Relaxed structures from a DFT study of interstitial H near the interface of nitrided SiO2 on Si(110)

They can include metastable forms and reference structures, such as a clean host or a free molecule. Learned potentials proposed many of the starting structures, and made any amorphous part.

A periodic cell (H5N8O68Si155, charge +1), relaxed in r2SCAN:
236
Lattice="10.8886 0 0 0 11.5491 0 -0.726 -0.4287 31.4864" pbc="T T T"
Si 1.336 7.776 0.542
Si 2.543 5.651 0.693
Si 7.764 1.778 0.862
Si 7.978 5.521 0.939
Si 6.685 7.496 0.915
Si 2.834 9.534 0.864
Si 6.552 11.346 0.922
Si 7.968 9.459 1.022
Si 1.272 11.351 0.975
Si 2.367 1.894 1.079
Si 1.091 3.86 1.088
Si 6.519 3.708 1.157
Si 10.791 7.619 2.603
Si 9.336 1.779 2.694
Si 3.84 5.714 2.734
Si 9.362 5.719 2.817
Si 5.313 7.54 2.839
Si 3.801 1.775 2.949
Si 10.613 3.754 2.927
Si 3.972 9.475 2.884
Si 9.368 9.498 2.891
Si 5.226 11.43 2.863
Si 10.744 11.415 2.869
Si 5.114 3.739 2.973
Si 1.145 7.59 4.649
Si 7.983 1.806 4.666
Si 2.495 5.672 4.682
Si 7.983 5.683 4.747
Si 2.522 9.491 4.741
Si 6.631 11.436 4.749
Si 1.154 3.728 4.787
Si 6.619 3.745 4.771
Si 6.62 7.578 4.781
Si 7.981 9.498 4.793
Si 1.16 11.419 4.815
Si 2.495 1.794 4.867
Si 9.323 1.809 6.63
Si 3.874 5.656 6.619
Si 10.683 7.585 6.616
Si 3.901 1.807 6.737
Si 5.258 3.739 6.691
Si 10.684 3.734 6.695
Si 9.33 5.658 6.678
Si 5.236 7.58 6.678
Si 3.882 9.505 6.669
Si 9.319 9.501 6.719
Si 5.255 11.426 6.679
Si 10.672 11.423 6.71
Si 1.157 -0.117 8.619
Si 2.525 1.804 8.646
Si 7.96 1.804 8.569
Si 1.163 3.728 8.602
Si 6.607 3.736 8.608
Si 2.517 5.657 8.555
Si 7.967 5.661 8.606
Si 1.156 7.581 8.556
Si 6.595 7.576 8.604
Si 2.514 9.508 8.589
Si 7.955 9.499 8.636
Si 6.601 11.426 8.618
Si -0.205 -0.12 10.537
Si 9.325 1.803 10.499
Si -0.202 3.728 10.512
Si 5.234 3.734 10.515
Si 3.869 5.657 10.487
Si 9.328 5.659 10.533
Si -0.2 7.585 10.505
Si 5.227 7.583 10.515
Si 3.869 9.506 10.517
Si 5.235 -0.124 10.552
Si 3.881 1.804 10.568
Si 9.322 9.505 10.556
Si 7.948 1.796 12.416
Si 1.155 3.723 12.43
Si 6.601 3.726 12.421
Si 2.51 5.66 12.411
Si 1.15 7.587 12.444
Si 6.592 7.591 12.431
Si 2.518 9.512 12.447
Si 1.153 -0.119 12.461
Si 6.595 -0.121 12.487
Si 2.521 1.794 12.495
Si 7.948 5.666 12.454
Si 7.959 9.507 12.489
Si -0.279 3.719 14.29
Si 5.217 3.712 14.316
Si 3.907 5.66 14.304
Si -0.224 -0.118 14.371
Si 3.874 1.779 14.439
Si 9.28 1.78 14.351
Si 9.302 5.665 14.387
Si -0.217 7.59 14.379
Si 5.248 7.606 14.355
Si 3.901 9.538 14.358
Si 9.32 9.516 14.423
Si 5.282 -0.121 14.465
Si 1.095 3.739 16.152
Si 6.576 3.697 16.206
Si 2.479 5.628 16.151
Si 1.254 7.614 16.22
Si 6.672 7.632 16.237
Si 1.066 -0.131 16.335
Si 2.401 1.816 16.306
Si 7.94 1.794 16.298
Si 7.903 5.644 16.302
Si 2.53 9.572 16.256
Si 8.063 9.517 16.432
Si 6.608 -0.164 16.468
Si 3.905 5.646 17.965
Si 5.202 7.571 18.01
Si 5.208 3.723 18.083
Si -0.18 3.782 18.083
Si 9.406 5.709 18.09
Si -0.024 7.51 18.149
Si 3.733 1.79 18.224
Si 9.31 1.878 18.202
Si 3.778 9.391 18.237
Si -0.268 -0.06 18.322
Si 5.076 -0.094 18.33
Si 9.464 9.394 18.397
O 0.929 3.971 19.312
O 6.293 4.006 19.337
H 8.448 1.947 19.419
O 3.177 5.831 19.438
O 5.909 7.482 19.499
O 2.744 8.913 19.456
O 0.706 0.235 19.625
O 9.03 5.955 19.714
N 0.627 7.096 19.771
O 8.609 9.079 19.798
O 5.625 0.413 19.872
N 3.151 1.435 19.904
Si 1.829 8.078 20.523
Si 1.652 1.058 20.633
Si 10.259 6.346 20.739
Si 4.611 1.298 20.815
Si 1.024 3.912 20.931
Si 5.958 4.058 20.921
Si 3.408 5.687 21.033
Si 5.874 7.15 21.069
O 4.947 2.837 21.189
O 0.877 2.338 21.297
N 5.152 5.559 21.349
Si 8.511 8.449 21.286
O 1.083 9.252 21.375
O 2.484 4.424 21.463
O 7.386 7.323 21.545
N -0.253 4.883 21.6
O 7.303 3.594 21.736
N 2.787 7.169 21.696
O 9.807 7.576 21.722
O 2.03 0.122 21.893
O 5.111 8.316 21.918
O 8.202 9.741 22.236
O 4.719 0.625 22.305
O 8.116 0.897 22.381
Si 1.685 10.232 22.497
Si 7.778 2.472 22.809
Si 3.756 8.122 22.787
O 3.031 9.541 23.084
Si 9.998 4.509 23.165
Si 8.095 11.023 23.151
O 9.173 3.081 23.36
O 0.587 10.457 23.634
Si 5.41 0.906 23.711
O 8.947 5.635 23.655
O 6.452 2.153 23.782
O 6.502 11.085 23.894
O 0.463 4.472 24.063
O 4.193 7.562 24.25
O 9.025 10.86 24.428
O 6.738 6.886 24.514
H 6.274 10.516 24.67
O 4.348 0.733 24.9
Si -0.321 10.632 24.924
Si 8.15 6.196 24.954
Si 5.309 6.982 25.274
Si 0.926 5.194 25.429
O 0.798 6.831 25.381
O 9.056 7.357 25.619
O 0.07 0.428 25.728
O 4.836 5.523 25.714
O 2.398 4.646 25.827
H 7.864 5.106 25.893
O -0.166 9.32 25.851
Si -0.355 7.73 26.142
O 5.134 10.222 26.184
Si 4.134 -0.057 26.319
O -0.239 4.781 26.478
Si 3.825 4.687 26.63
O 5.508 7.797 26.673
O 2.657 10.957 26.714
O 4.635 3.287 26.829
Si -0.421 0.821 27.226
O 8.991 0.15 27.359
Si 5.652 9.226 27.395
O 4.705 0.824 27.519
O -0.454 2.398 27.464
O 7.184 9.677 27.619
O -0.284 7.456 27.731
Si -0.187 3.944 27.846
Si 4.843 2.315 28.116
O 3.574 5.328 28.097
Si 1.894 10.713 28.158
O 0.642 0.165 28.259
O 1.47 9.183 28.415
Si 8.235 10.668 28.354
O 1.276 4.151 28.473
O 4.784 9.311 28.773
O 9.608 4.549 28.865
O 6.212 2.288 28.968
Si 0.674 7.865 28.97
O 9.371 9.736 29.011
O 3.635 2.717 29.084
Si 2.316 5.21 29.131
O 1.747 6.705 29.231
O 2.945 11.07 29.347
O 7.449 0.001 29.447
O 8.614 2.389 29.77
Si 7.268 1.531 29.978
Si 4 10.029 30.036
Si 9.138 3.842 30.245
H 2.728 0.992 30.527
N -0.123 8.012 30.497
Si 3.447 3.115 30.644
Si 9.676 9.345 30.552
N 2.647 4.653 30.713
O 8.075 4.791 31.004
O 3.137 9.057 31.012
O 5.002 10.885 30.955
N 2.66 1.737 31.213
O -0.484 3.522 31.167
H 5.088 7.103 31.19
O 8.267 8.966 31.216
O -0.546 10.663 31.23
O 4.905 3.377 31.265

A periodic cell (H5N8O68Si155, charge -1), relaxed in r2SCAN:
236
Lattice="10.8886 0 0 0 11.5491 0 -0.726 -0.4287 31.4864" pbc="T T T"
Si 1.322 7.787 0.514
Si 2.539 5.662 0.678
Si 7.747 1.782 0.854
Si 7.964 5.525 0.939
Si 6.672 7.5 0.922
Si 2.817 9.539 0.86
Si 6.544 11.345 0.919
Si 7.96 9.459 1.027
Si 1.251 11.356 0.953
Si 2.351 1.902 1.055
Si 1.084 3.877 1.077
Si 6.506 3.71 1.158
Si 10.788 7.625 2.59
Si 9.322 1.786 2.683
Si 3.83 5.722 2.728
Si 9.358 5.724 2.811
Si 5.299 7.549 2.842
Si 3.786 1.781 2.935
Si 10.608 3.758 2.92
Si 3.956 9.485 2.883
Si 9.365 9.503 2.891
Si 5.218 11.436 2.861
Si 10.738 11.424 2.86
Si 5.101 3.745 2.971
Si 1.139 7.596 4.641
Si 7.981 1.813 4.661
Si 2.491 5.679 4.677
Si 7.98 5.689 4.74
Si 2.515 9.498 4.742
Si 6.625 11.444 4.745
Si 1.15 3.733 4.78
Si 6.614 3.75 4.765
Si 6.616 7.586 4.777
Si 7.979 9.506 4.79
Si 1.154 11.427 4.807
Si 2.492 1.8 4.86
Si 9.321 1.816 6.626
Si 3.873 5.662 6.613
Si 10.684 7.592 6.611
Si 3.901 1.814 6.731
Si 5.26 3.746 6.688
Si 10.685 3.74 6.691
Si 9.328 5.665 6.672
Si 5.237 7.586 6.675
Si 3.881 9.512 6.667
Si 9.318 9.508 6.713
Si 5.256 11.432 6.679
Si 10.673 11.431 6.706
Si 1.162 -0.111 8.614
Si 6.603 -0.118 8.618
Si 2.531 1.81 8.643
Si 7.965 1.81 8.568
Si 1.166 3.733 8.598
Si 6.61 3.741 8.605
Si 2.523 5.661 8.552
Si 7.972 5.666 8.604
Si 1.159 7.586 8.552
Si 6.598 7.582 8.6
Si 2.52 9.513 8.589
Si 7.96 9.505 8.63
Si -0.195 -0.116 10.534
Si 9.333 1.805 10.497
Si -0.193 3.731 10.511
Si 5.244 3.738 10.515
Si 3.876 5.66 10.484
Si 9.336 5.662 10.531
Si -0.189 7.588 10.503
Si 5.235 7.586 10.512
Si 3.876 9.509 10.517
Si 9.331 9.508 10.546
Si 5.244 -0.12 10.556
Si 3.889 1.808 10.567
Si 7.964 1.795 12.417
Si 1.165 3.723 12.43
Si 6.615 3.724 12.42
Si 2.522 5.66 12.41
Si 1.162 7.588 12.443
Si 6.603 7.592 12.427
Si 1.166 -0.116 12.457
Si 6.606 -0.12 12.492
Si 2.536 1.796 12.498
Si 7.962 5.667 12.454
Si 2.531 9.514 12.45
Si 7.973 9.507 12.476
Si -0.265 3.717 14.291
Si 5.237 3.705 14.316
Si 3.929 5.652 14.296
Si -0.203 -0.119 14.369
Si 3.887 1.775 14.446
Si 9.294 1.776 14.354
Si 9.316 5.665 14.389
Si -0.197 7.588 14.382
Si 5.262 7.603 14.35
Si 3.918 9.539 14.361
Si 9.338 9.516 14.401
Si 5.302 -0.121 14.477
Si 1.116 3.726 16.148
Si 2.511 5.608 16.144
Si 6.59 3.695 16.209
Si 1.296 7.594 16.209
Si 6.69 7.636 16.223
Si 1.079 -0.142 16.339
Si 2.421 1.803 16.318
Si 7.955 1.793 16.302
Si 7.92 5.644 16.302
Si 2.557 9.562 16.264
Si 8.085 9.519 16.397
Si 6.619 -0.166 16.49
Si 3.94 5.636 17.963
Si 5.234 7.562 18.012
Si 5.239 3.713 18.105
Si -0.161 3.776 18.082
Si 9.434 5.707 18.085
Si 0.033 7.489 18.141
Si 9.321 1.875 18.208
Si -0.276 -0.075 18.324
Si 3.736 1.783 18.256
Si 3.8 9.38 18.26
Si 9.498 9.351 18.342
Si 5.079 -0.098 18.373
O 0.956 3.992 19.288
O 6.353 4.034 19.306
H 8.447 1.945 19.413
O 3.217 5.834 19.425
O 2.737 8.914 19.443
O 5.984 7.429 19.459
O 0.712 0.234 19.595
O 8.611 8.88 19.633
O 9.06 5.928 19.695
N 0.657 7.093 19.762
O 5.6 0.405 19.898
N 3.138 1.41 19.902
Si 1.845 8.08 20.548
Si 1.634 1.054 20.637
Si 10.27 6.35 20.742
Si 4.595 1.312 20.859
Si 1.044 3.934 20.92
Si 6.02 4.04 20.915
Si 3.463 5.692 21.03
O 4.918 2.883 21.052
Si 5.952 7.145 21.051
Si 8.565 8.525 21.239
O 0.877 2.36 21.256
N 5.209 5.561 21.325
O 2.508 4.442 21.438
O 1.107 9.246 21.405
O 7.445 7.381 21.537
N -0.237 4.884 21.585
O 7.322 3.525 21.713
N 2.834 7.174 21.683
O 9.842 7.599 21.682
O 5.15 8.32 21.829
O 1.938 0.133 21.911
O 8.424 9.971 21.879
O 4.596 0.741 22.35
O 8.03 0.817 22.401
Si 1.719 10.228 22.536
Si 3.831 8.158 22.744
Si 7.758 2.332 22.812
O 3.136 9.587 22.983
Si 9.971 4.458 23.14
O 9.154 3.061 23.337
Si 7.926 10.701 23.309
O 8.978 5.643 23.621
Si 5.461 0.855 23.734
O 6.39 2.222 23.784
O 0.79 10.352 23.811
O 6.397 11.118 23.855
O 0.448 4.45 24.046
H 7.747 9.342 23.966
O 4.237 7.592 24.209
O 9.194 11.139 24.284
O 6.722 6.769 24.486
O 4.316 0.782 24.923
Si 8.133 6.102 24.927
Si -0.327 10.661 24.914
Si 5.323 6.991 25.251
Si 0.882 5.19 25.404
O 0.74 6.826 25.369
O 4.763 5.559 25.698
O 8.995 7.214 25.721
O 0.139 0.375 25.837
O 2.347 4.646 25.848
H 7.851 4.949 25.793
O -0.334 9.306 25.843
Si -0.428 7.721 26.129
Si 4.1 -0.02 26.302
O 4.897 10.143 26.282
O -0.269 4.76 26.466
Si 3.79 4.703 26.614
O 5.554 7.768 26.669
O 4.62 3.318 26.835
O 2.586 11.12 26.766
Si -0.422 0.807 27.276
O 8.968 0.185 27.403
Si 5.593 9.212 27.383
O 4.735 0.827 27.528
O -0.451 2.391 27.518
O 7.107 9.729 27.619
O -0.267 7.454 27.729
Si -0.213 3.947 27.837
Si 4.843 2.32 28.09
O 3.548 5.338 28.094
Si 1.874 10.77 28.183
Si 8.183 10.681 28.335
O 0.591 0.174 28.39
O 1.468 9.22 28.419
O 1.23 4.195 28.505
O 4.789 9.227 28.833
O 9.568 4.554 28.854
Si 0.683 7.893 28.947
O 6.205 2.324 28.977
O 9.304 9.724 29.006
O 3.638 2.72 29.078
Si 2.298 5.24 29.124
O 1.76 6.743 29.27
O 2.947 11.063 29.382
O 7.43 0.004 29.476
O 8.607 2.389 29.812
Si 7.25 1.539 29.964
Si 3.999 10 30.032
Si 9.117 3.858 30.235
H 2.749 0.99 30.53
N -0.13 8.03 30.485
Si 9.648 9.345 30.53
Si 3.439 3.126 30.625
N 2.64 4.664 30.709
O 8.053 4.806 31.004
O 3.135 9.045 31.038
O 4.987 10.867 30.972
N 2.658 1.745 31.206
O -0.503 3.572 31.173
H 5.076 7.107 31.198
O 8.263 8.938 31.236
O -0.586 10.662 31.234
O 4.887 3.393 31.276

A periodic cell (H5N8O68Si155, charge -1), relaxed in r2SCAN:
236
Lattice="10.8886 0 0 0 11.5491 0 -0.726 -0.4287 31.4864" pbc="T T T"
Si 1.35 7.766 0.55
Si 2.558 5.635 0.685
Si 7.767 1.758 0.877
Si 7.972 5.498 0.927
Si 6.677 7.478 0.921
Si 2.815 9.538 0.909
Si 6.55 11.335 0.943
Si 7.965 9.438 1.028
Si 1.245 11.344 0.985
Si 2.35 1.884 1.073
Si 1.089 3.862 1.085
Si 6.518 3.682 1.171
Si 10.79 7.609 2.605
Si 9.33 1.774 2.706
Si 3.84 5.703 2.739
Si 9.356 5.71 2.812
Si 3.796 1.766 2.946
Si 10.613 3.748 2.929
Si 5.31 7.531 2.85
Si 3.972 9.472 2.914
Si 9.36 9.487 2.903
Si 5.23 11.422 2.887
Si 10.732 11.409 2.884
Si 5.112 3.729 2.985
Si 7.986 1.803 4.68
Si 2.496 5.667 4.686
Si 7.983 5.677 4.747
Si 1.141 7.583 4.653
Si 1.154 3.723 4.789
Si 6.618 3.738 4.782
Si 6.619 7.572 4.79
Si 2.519 9.483 4.761
Si 7.98 9.492 4.805
Si 1.158 11.413 4.822
Si 6.633 11.434 4.768
Si 2.495 1.788 4.869
Si 9.325 1.807 6.641
Si 3.874 5.653 6.625
Si 10.685 7.581 6.622
Si 3.9 1.804 6.741
Si 5.258 3.736 6.7
Si 10.688 3.731 6.699
Si 9.329 5.654 6.679
Si 5.237 7.575 6.688
Si 3.882 9.501 6.683
Si 9.32 9.497 6.727
Si 5.256 11.423 6.694
Si 10.674 11.421 6.719
Si 7.964 1.803 8.579
Si 1.166 3.727 8.606
Si 6.609 3.734 8.616
Si 2.522 5.655 8.562
Si 7.971 5.658 8.61
Si 1.158 7.579 8.562
Si 6.597 7.574 8.614
Si 2.518 9.505 8.601
Si 7.959 9.497 8.643
Si 1.161 11.43 8.627
Si 6.603 11.424 8.63
Si 2.529 1.803 8.653
Si -0.199 -0.122 10.544
Si 9.33 1.801 10.507
Si -0.196 3.727 10.516
Si 5.239 3.733 10.524
Si 3.873 5.656 10.494
Si 9.332 5.657 10.538
Si -0.194 7.582 10.51
Si 5.233 7.581 10.528
Si 3.873 9.503 10.527
Si 5.24 -0.125 10.564
Si 3.885 1.802 10.575
Si 9.327 9.502 10.561
Si 7.955 1.795 12.422
Si 1.162 3.721 12.432
Si 6.606 3.723 12.429
Si 2.519 5.658 12.419
Si 1.157 7.584 12.447
Si 6.596 7.589 12.447
Si 1.161 -0.121 12.466
Si 6.601 -0.123 12.498
Si 2.53 1.792 12.504
Si 7.955 5.664 12.459
Si 2.528 9.509 12.457
Si 7.966 9.505 12.491
Si -0.271 3.715 14.287
Si 5.225 3.706 14.324
Si 3.919 5.656 14.31
Si -0.217 -0.119 14.371
Si 9.285 1.777 14.355
Si 9.309 5.661 14.389
Si -0.209 7.587 14.379
Si 5.261 7.601 14.38
Si 3.913 9.536 14.367
Si 9.327 9.513 14.419
Si 5.295 -0.123 14.479
Si 3.881 1.773 14.451
Si 1.113 3.73 16.138
Si 6.582 3.688 16.214
Si 2.493 5.623 16.153
Si 1.269 7.611 16.21
Si 1.065 -0.132 16.336
Si 2.416 1.807 16.322
Si 7.949 1.788 16.304
Si 7.917 5.632 16.305
Si 6.688 7.624 16.264
Si 2.533 9.574 16.253
Si 8.076 9.514 16.423
Si 6.614 -0.169 16.487
Si 3.923 5.642 17.97
Si 5.207 7.576 18.038
Si 5.222 3.719 18.103
Si -0.15 3.768 18.074
Si 9.437 5.695 18.079
Si 0 7.503 18.139
Si 9.324 1.875 18.204
Si 3.78 9.392 18.235
Si -0.276 -0.079 18.325
Si 3.734 1.784 18.26
Si 5.077 -0.098 18.361
Si 9.464 9.368 18.39
O 0.996 3.94 19.258
O 6.327 4.041 19.314
H 8.449 1.956 19.408
O 3.197 5.829 19.429
O 2.748 8.906 19.435
O 5.834 7.528 19.547
O 0.721 0.217 19.596
O 9.052 5.934 19.682
N 0.662 7.08 19.728
O 8.568 9.008 19.718
O 5.615 0.392 19.892
N 3.147 1.399 19.913
Si 1.84 8.068 20.521
Si 1.639 1.036 20.642
Si 10.28 6.34 20.719
Si 4.605 1.292 20.853
Si 1.061 3.907 20.894
Si 5.996 4.057 20.918
Si 3.433 5.679 21.033
O 4.957 2.848 21.091
Si 5.877 7.155 21.123
O 0.872 2.337 21.248
N 5.172 5.55 21.34
Si 8.524 8.484 21.284
O 1.089 9.249 21.348
O 2.531 4.39 21.421
N -0.195 4.876 21.535
O 7.409 7.337 21.503
O 9.851 7.623 21.612
O 7.329 3.589 21.711
N 2.79 7.156 21.681
O 1.938 0.115 21.92
O 5.107 8.259 22.019
O 8.279 9.864 22.065
O 4.629 0.687 22.338
O 8.244 0.956 22.359
Si 1.657 10.205 22.518
Si 7.813 2.479 22.825
Si 3.721 8.098 22.846
O 3.036 9.549 23.037
Si 10.045 4.554 23.138
Si 8.027 11.05 23.113
O 9.188 3.157 23.362
O 9.166 5.803 23.496
Si 5.506 0.791 23.703
O 6.465 2.14 23.74
O 0.609 10.341 23.703
O 6.516 11.071 23.71
H 8.553 7.934 23.826
O 0.542 4.454 24.006
O 3.961 7.519 24.334
O 9.015 10.837 24.363
O 6.53 7.278 24.491
Si 8.14 6.674 24.561
O 4.419 0.699 24.915
Si -0.398 10.528 24.927
H 7.609 5.363 25.103
Si 5.202 7.04 25.311
Si 0.92 5.151 25.407
O 0.748 6.777 25.427
O 4.832 5.518 25.688
O 0.02 0.31 25.771
O 2.395 4.616 25.849
O -0.295 9.222 25.877
O 8.979 7.091 25.962
Si -0.443 7.625 26.211
Si 4.153 -0.061 26.32
O 4.988 10.131 26.31
O -0.228 4.64 26.431
Si 3.84 4.684 26.608
O 2.626 11.079 26.746
O 4.656 3.289 26.845
O 5.321 7.716 26.811
Si -0.459 0.74 27.251
O 8.931 0.119 27.409
O 4.751 0.811 27.535
O -0.435 2.316 27.529
Si 5.566 9.159 27.457
O 7.108 9.611 27.689
Si -0.195 3.885 27.826
O -0.194 7.4 27.806
Si 4.865 2.302 28.106
O 3.57 5.299 28.098
Si 1.899 10.729 28.166
O 0.581 0.085 28.319
O 1.547 9.177 28.441
Si 8.173 10.608 28.366
O 1.235 4.175 28.519
O 9.573 4.482 28.837
O 4.778 9.264 28.902
O 6.224 2.286 28.999
Si 0.757 7.862 28.996
O 9.329 9.691 29.029
O 3.653 2.688 29.09
Si 2.325 5.203 29.131
O 1.83 6.716 29.338
O 2.934 11.086 29.384
O 7.421 -0.05 29.497
O 8.63 2.328 29.837
Si 7.264 1.49 29.982
Si 3.976 10.039 30.078
Si 9.129 3.812 30.229
H 2.711 0.966 30.528
N -0.078 8.021 30.522
Si 3.444 3.086 30.637
Si 9.68 9.317 30.552
N 2.659 4.626 30.723
O 8.058 4.759 30.996
O 4.955 10.916 31.018
O 3.12 9.08 31.08
N 2.636 1.718 31.208
O -0.492 3.555 31.179
H 5.065 7.091 31.209
O 4.892 3.33 31.296
O 8.296 8.902 31.261
O -0.574 10.648 31.252

A periodic cell (H5N8O68Si155, charge -1), relaxed in r2SCAN:
236
Lattice="10.8886 0 0 0 11.5491 0 -0.726 -0.4287 31.4864" pbc="T T T"
Si 1.264 7.789 0.523
Si 7.758 1.718 0.743
Si 2.519 5.679 0.666
Si 7.953 5.486 0.919
Si 6.679 7.479 0.9
Si 2.726 9.541 0.938
Si 6.553 11.29 0.923
Si 1.203 11.374 0.941
Si 2.343 1.903 1.033
Si 1.073 3.875 1.048
Si 7.983 9.431 1.003
Si 6.52 3.649 1.117
Si 9.28 1.77 2.64
Si 10.757 7.597 2.595
Si 3.828 5.702 2.711
Si 9.332 5.699 2.807
Si 5.292 7.537 2.821
Si 3.781 1.766 2.914
Si 5.11 3.72 2.941
Si 10.588 3.735 2.893
Si 3.941 9.47 2.908
Si 9.355 9.482 2.888
Si 5.21 11.418 2.855
Si 10.702 11.421 2.85
Si 7.963 1.802 4.64
Si 1.129 7.573 4.633
Si 2.485 5.657 4.662
Si 7.958 5.67 4.735
Si 6.609 11.432 4.742
Si 2.48 1.785 4.84
Si 1.133 3.715 4.757
Si 6.592 3.733 4.758
Si 6.598 7.572 4.766
Si 2.496 9.481 4.754
Si 7.961 9.492 4.781
Si 1.136 11.415 4.79
Si 9.304 1.804 6.608
Si 3.856 5.647 6.607
Si 10.67 7.576 6.604
Si 3.881 1.8 6.72
Si 5.24 3.731 6.682
Si 10.671 3.726 6.675
Si 9.312 5.65 6.664
Si 5.219 7.573 6.667
Si 3.863 9.499 6.674
Si 9.304 9.495 6.705
Si 5.239 11.421 6.675
Si 10.658 11.42 6.694
Si 2.506 5.652 8.547
Si 1.142 7.576 8.548
Si 2.514 1.8 8.636
Si 7.951 1.8 8.556
Si 1.149 3.723 8.588
Si 6.594 3.73 8.598
Si 7.957 5.655 8.598
Si 6.582 7.571 8.592
Si 2.502 9.504 8.592
Si 7.947 9.495 8.626
Si 1.143 11.428 8.608
Si 6.589 11.422 8.613
Si -0.212 -0.123 10.53
Si 9.315 1.799 10.49
Si -0.208 3.724 10.505
Si 5.228 3.73 10.512
Si 3.86 5.653 10.48
Si 9.319 5.654 10.527
Si -0.206 7.581 10.501
Si 5.221 7.579 10.508
Si 3.86 9.502 10.519
Si 9.314 9.502 10.548
Si 5.23 -0.127 10.553
Si 3.872 1.8 10.562
Si 7.948 1.793 12.413
Si 1.149 3.72 12.426
Si 6.597 3.722 12.42
Si 2.507 5.657 12.409
Si 1.145 7.584 12.442
Si 6.588 7.588 12.425
Si 1.149 -0.12 12.456
Si 6.591 -0.123 12.49
Si 2.52 1.792 12.496
Si 7.947 5.663 12.452
Si 2.516 9.51 12.452
Si 7.958 9.504 12.484
Si -0.276 3.716 14.293
Si 5.22 3.708 14.319
Si 3.909 5.655 14.301
Si 5.248 7.604 14.35
Si -0.218 -0.121 14.37
Si 3.873 1.776 14.446
Si 9.28 1.776 14.351
Si 9.301 5.663 14.388
Si -0.213 7.588 14.383
Si 3.902 9.538 14.364
Si 9.321 9.514 14.418
Si 5.287 -0.122 14.476
Si 1.105 3.73 16.153
Si 6.576 3.697 16.213
Si 2.491 5.619 16.153
Si 1.27 7.608 16.219
Si 6.671 7.636 16.229
Si 1.072 -0.137 16.336
Si 2.414 1.808 16.325
Si 7.942 1.794 16.299
Si 7.905 5.647 16.304
Si 2.546 9.566 16.271
Si 8.069 9.517 16.425
Si 6.608 -0.165 16.487
Si 3.918 5.641 17.971
Si 5.216 7.565 18.017
Si 5.22 3.717 18.104
Si -0.171 3.784 18.084
Si 9.422 5.714 18.083
Si 9.316 1.88 18.201
Si 0.006 7.508 18.154
Si -0.269 -0.064 18.32
Si 3.738 1.786 18.261
Si 3.785 9.387 18.27
Si 5.079 -0.096 18.371
Si 9.478 9.378 18.385
O 0.936 3.99 19.305
O 6.318 4.013 19.331
H 8.444 1.948 19.408
O 3.195 5.837 19.437
O 5.977 7.434 19.466
O 2.728 8.93 19.466
O 0.717 0.242 19.6
O 9.049 5.945 19.699
N 0.646 7.103 19.771
O 8.62 9.013 19.75
O 5.618 0.408 19.901
N 3.154 1.421 19.921
Si 1.646 1.056 20.64
Si 1.83 8.092 20.561
Si 10.274 6.338 20.737
Si 4.606 1.289 20.876
Si 1.03 3.924 20.934
Si 5.985 4.046 20.93
Si 3.432 5.696 21.04
O 4.942 2.849 21.144
Si 5.92 7.142 21.053
O 0.872 2.349 21.27
N 5.179 5.56 21.335
Si 8.557 8.466 21.288
O 2.495 4.434 21.449
O 1.083 9.254 21.423
O 7.421 7.345 21.544
N -0.248 4.884 21.595
O 7.322 3.581 21.729
N 2.812 7.178 21.698
O 9.838 7.564 21.708
O 5.128 8.321 21.837
O 1.977 0.129 21.901
O 8.385 9.789 22.164
O 8.261 0.933 22.287
O 4.661 0.654 22.351
Si 1.705 10.24 22.548
Si 7.811 2.431 22.8
Si 3.812 8.153 22.767
O 3.104 9.578 23.014
Si 8.11 11.055 23.11
Si 9.991 4.526 23.177
O 9.176 3.114 23.369
Si 5.552 0.704 23.714
O 6.499 2.072 23.744
O 8.962 5.675 23.659
O 6.592 11.008 23.673
O 0.725 10.442 23.773
O 0.472 4.499 24.049
O 4.243 7.613 24.224
O 9.131 10.957 24.337
O 6.746 6.885 24.551
O 4.52 0.53 24.944
Si 8.152 6.185 24.982
Si -0.306 10.666 24.981
O 0.797 6.869 25.343
Si 5.305 6.986 25.289
Si 0.907 5.235 25.419
O 4.766 5.507 25.59
O 9.057 7.308 25.698
O 0.085 0.409 25.851
O 2.353 4.659 25.853
H 7.857 5.051 25.865
O -0.22 9.319 25.874
Si -0.351 7.738 26.16
Si 4.276 -0.164 26.398
O -0.285 4.862 26.451
Si 3.808 4.723 26.6
O 5.248 10.133 26.557
H 7.957 10.428 26.648
O 5.418 7.662 26.748
O 2.753 10.899 26.734
O 4.63 3.34 26.813
Si -0.323 0.9 27.36
O -0.244 2.502 27.445
O 4.675 0.88 27.541
O -0.179 7.419 27.737
Si 5.614 8.994 27.665
O 9.14 0.404 27.775
Si -0.18 4.043 27.829
Si 4.832 2.362 28.09
O 3.592 5.401 28.066
Si 8.145 10.559 28.113
Si 1.986 10.767 28.174
O 0.858 0.333 28.326
O 7.038 9.203 28.311
O 1.43 9.279 28.442
O 1.238 4.383 28.494
O 9.551 4.555 28.837
O 6.202 2.382 28.95
O 4.526 8.983 28.909
O 9.376 9.742 28.922
Si 0.713 7.932 28.982
O 3.618 2.791 29.055
Si 2.359 5.343 29.13
O 7.278 -0.037 29.23
O 1.865 6.855 29.317
O 3.017 11.049 29.406
Si 7.267 1.456 29.803
O 8.601 2.365 29.772
Si 3.938 9.901 30.099
Si 9.105 3.825 30.206
Si 9.635 9.385 30.449
H 2.733 1.007 30.495
N -0.141 8.046 30.489
Si 3.418 3.153 30.611
N 2.652 4.707 30.706
O 8.059 4.778 30.996
O 4.992 10.722 30.998
O -0.504 3.542 31.138
O 3.021 9.034 31.12
N 2.63 1.764 31.171
H 5.069 7.096 31.187
O 8.283 8.976 31.221
O -0.585 10.69 31.191
O 4.865 3.388 31.27
